According to DFT-r2SCAN, a Hf_Ti center in ordered inverse spinel Mg2TiO4 (1 in 4) has a lattice constant a of 6.017 Å, a lattice constant c of 8.447 Å, a mean distance from the doped site to its 6 nearest neighbours of 2.065 Å and a change in volume per atom of 2.104 %.
According to PBEsol+DMFT, the (110) surface of Zr2Ni2GeSb [I-42d] (6.3 Å film) has a largest lasting moment of a d shell in the paramagnet of 0.037 μB, a largest instantaneous moment of a d shell of 1.021 μB and a mass enhancement of the quasiparticles of 1.045.
At the DFT-HSE06 level, YAgSn(10-10) [P63mc] (12.1 Å film) shows a calculated band gap of 0.00 eV.
According to DFT-PBEsol, WMo2Cr [P4/mmm] has a bulk modulus of 286 GPa.
According to AM05, the (101) surface of Mn3B2 [P4/mbm] (6.4 Å film) has a net magnetic moment of 0.79 μB/atom.
According to MS1, Zr4RuAlC2 [P-6m2] has a density of states within about 0.2 eV of the Fermi level of 0.603 states/eV per atom.
At the MACE-MPA-0 (machine-learned potential) level, a Vac_Rb^× center (4-fold site) in Rb3PtO4 [I4/mmm] (32-atom cell, from the pure elements) shows a formation energy of 2.42 eV.
At the DFT-PBEsol level, Nb2TaMo5W [Cm] shows a volume of 16.0 Å³/atom.
According to PET-OMat-S (machine-learned potential), TiMnFePt(110) [F-43m] (8.5 Å film) has a surface energy of 1.91 J/m2.
At the LDA (VWN) level, LiI(110) [Fm-3m] (4.2 Å film) shows a calculated smallest direct gap of 3.797 eV. Experimentally, bulk LiI (NaCl structure, Fm-3m) has a band gap of 6.1 eV.
At the PET-OMAD-S (machine-learned potential) level, TaMoN(010) [Cm] (5.9 Å film) (remark: doubtful: the cells may differ in a second way, such as a distortion that only some of them made, so their differences needn't come from the stated change) shows a surface energy of 2.91 J/m2.
At the DFT-r2SCAN level, the (11-20) surface of LaYAsSb [R3m] (10.8 Å film) shows a mean distance to the nearest neighbour of 2.953 Å, a distance between the film's outermost nuclei of 9.172 Å and a shortest distance between two atoms of 2.821 Å.
At the DFT-HSE06 level, Sc2Cu2Sn [Cmmm] (remark: doubtful: it includes the strain energy of another functional's geometry) shows a formation energy of -0.45 eV/atom.
At the DFT-HSE06 level, B2 CaPd(110) (9.8 Å film) shows a density of states within about 0.2 eV of the Fermi level of 0.360 states/eV per atom.
At the PBEsol+SOC level, the (100) surface of RbGdTe4 [P4/nbm] (10.1 Å film) shows a largest spin moment on one atom of 6.731 μB and a largest orbital moment on one atom, in size of 0.108 μB.
At the HSE06+D3(BJ) level, a sheet of AsP [R-3m] (1 layer) (remark: doubtful) shows an electron affinity of 3.53 eV.